DFT results

Crystal, System, Theory, Remark, Result
α-cristobalite SiO2(101) with 4.9 single silanols per nm², "band of the antisymmetric C-H stretch of CH3 bonded to N (the lower in wavenumber of 2 such; 5 modes per cell) at the reacting site before the step O-Hf(C5H5)(NMe2)2* → O-HfH(C5H5)(NMe2)* + MeN=CH2 (earlier: HfCp(NMe2)3 binds at O-H and loses NMe2 as HNMe2), 1.6 nm² cell", r²SCAN+rVV10, -, mean internuclear distance r of the bonds taking part in the stretch 1.100 Å; Cartesian spring constant between the bonded atoms along the internuclear axis 27.9 eV/Å²
bare a-HfO2, "reaction MoCl5 → MoCl4* + Cl*, 1.19 nm² cell", HSE06-D3(BJ)//r²SCAN+rVV10, not checked against measurements; one patch of a glass that a learned potential made, adsorbed-product state energy with respect to the isolated reactants (with annealing of the surface) -4.25 eV
"aqueous cleavage of the Sn-O bond of Sn(OH)3-OZn(OH)(H2O)2 (a cluster model of an oxide of In, Ga, Zn or Sn, such as IGZO or ITO) by water", "3 further explicit waters, in pure water, hydrolysis", ωB97M-V/SMD//B3LYP-D4, "this method missed its lab check; the metal has fewer neighbors than in many solids, so may react far more easily than its film; the metal may hold too few waters; ωB97M-V's barriers on metals are below measured ones; forms with a further bridge, which can be much lower, were left out", "gas-phase electronic energy term in the Gibbs free energy barrier ΔG‡ at 25 °C -36.6 kJ/mol; continuum solvation component of the Gibbs free energy barrier at 25 °C 89.2 kJ/mol; ZPE part of the Gibbs barrier (25 °C) 0.2 kJ/mol; thermal contribution to the activation enthalpy (excluding zero-point energy) at 25 °C -2.2 kJ/mol; entropic component of the activation free energy (−TΔS, 25 °C) 4.0 kJ/mol"
"Sr-substituted Pbca HfO2 (antipolar orthorhombic), Sr/(all cations) = 3.12%, compensating O vacancy site fraction = 1.56%", "clamped to the polar phase's (111) plane at -1% biaxial strain, in its own lowest orientation, one quasi-random Hf31SrO63 cell", PBEsol, not checked against measurements, theoretical bandgap (counting any defect levels) 4.07 eV